Simulation summary

tetragonal BaPt4Si4(001) surface [I4/m, No. 87], 9.2 Å film by r2SCAN => work function 4.03 eV
Ag8Cu [R-3], (0001) surface, 20.8 Å film by r2SCAN => work function 4.34 eV